Computed values

Within HSE06 on r2SCAN geometries, a Ga atom (bonded to 4 O at 1.79 to 1.90 Å) in a-InGaZnO4 cooled at a rate of 270 × 10¹² K/s (non-defective cell, melt-quench realization 3) (remark: such values missed their lab check; a learned potential made the glass; the sign means little, as η is near 1) is found to have a C_Q (e²qQ/h) of ⁷¹Ga of -17.9 MHz.